| Crystal | Space group | System | Functional | Result |
|---|---|---|---|---|
| zinc-blende GaAs | - | Ga_{As}-Si_{As} pair | HSE06 hybrid DFT | ε(2-/3-) − E_v 1.15 eV; E_c − ε(2-/3-) 0.20 eV |
| AgGeSiP3 | Cm, #8 | P_{Ge} defect | r²SCAN with HSE06 band edges | ε(0/1-) − E_v 0.12 eV; E_c − ε(0/1-) 0.20 eV |